* ZnPS3 (C2/m), sheet, 3 layers: r2SCAN+D3(BJ) electron effective mass 0.27 m₀
* TaNbW2Se8 (#25), Bi-for-Se substitution (site 3 of 4), 1/16 substitution: PBE+D3(BJ) energy of substitution 1.67 eV
* Pd6SiGe2 (P-6): DFT (PBE) (remark: doubtful: it includes the strain energy of another functional's geometry) excess enthalpy over a mechanical mixture of P-62m Pd2Ge and P-62m Pd2Si 5.220 meV/atom
* HFeSe2 (Pnnm), (010) surface, 5.9 Å film: DFT (PBE) (remark: doubtful) net magnetic moment μ 0.60 Bohr magnetons per atom
* Na7LiSe4 (#215): r2SCAN+D3(BJ) orientationally averaged electronic relative permittivity εr,∞ 3.577, zero-frequency electronic refractive index (directional average) 1.891, ne − no 0.000
* Ge2SbGaTe5 (#156), neutral vacancy on the Sb sublattice, 36-atom supercell, referenced to the pure elements: rev-vdW-DF2 formation energy 1.00 eV
* WCrB8 (C2/m), neutral B vacancy (site 1 of 4), 30-atom cell, from the pure elements: PET-MAD-S 1.6 (machine-learned potential) formation energy 2.25 eV
* LaCuPt4 (#65): PET-OMat-S (machine-learned potential) ΔEf -0.73 eV atom⁻¹
* Pb3SSeTe (#156), Bi-for-Te substitution, 1/4 substitution: DFT (PBEsol) (remark: doubtful: it includes the strain energy of another functional's geometry) energy of substitution 1.51 eV
* In2SbBi (#99), neutral F interstitial defect, periodic cell with 32 atoms: PBE+D3(BJ) near-Fermi-level density of states (DOS, window half-width ≈ 0.4 eV) 0.306 states/eV per atom
* In2AlAs3(100) slab (#119), 8.4 Å thick film: DFT (PBE) (remark: doubtful: it includes the strain energy of another functional's geometry) surface energy γ 0.51 J m⁻²
* WSSe, two-dimensional (2D) nanosheet: DFT (PBEsol) (remark: doubtful) electron affinity (EA) 3.97 eV